First-principles data

The recoil ejection of H from the surface of amorphous HfO2 with 6.7 OH per nm² (kick along the outward normal to the H atom, which has 1 H-O bond to the surface and is outermost, 1.19 nm² cell at 0 K, one trajectory after a recoil of 6.176 eV) was studied in r2SCAN molecular dynamics (remark: a learned potential made the glass), where its m(H) within the atomic spheres at t = 1.64 fs equals 0.00 μB, its m(H) within the atomic spheres at t = 3.75 fs equals 0.00 μB, its m(H) within the atomic spheres at t = 7.9 fs equals 0.31 μB and its m(H) within the atomic spheres at t = 17.21 fs equals 0.38 μB.